First-principles data

Q: What does ωB97M-V/SMD//B3LYP-D4 with no outer waters give for Pb(HSO₄)(H₂O)₅⁺ (aq) (roughly octahedral, singlet, ligand bound by 1 sulfuryl O, protonated at sulfuryl O; ligand, in any protonation state: sulfate)?
A: The Pb–O (ligand sulfuryl) Wiberg bond order is 0.23, the lowest Wiberg index between lead and an aqua ligand is 0.12 and the largest Pb–water Wiberg bond order is 0.24.